Simulation summary

At the GGA-PBEsol level, CoB [Pnma, no. 62] shows a formation energy of -0.48 eV/atom.

According to revPBE, PbFe₁₂O₁₉ [P6₃/mmc, no. 194] has a formation energy of -1.14 eV/atom.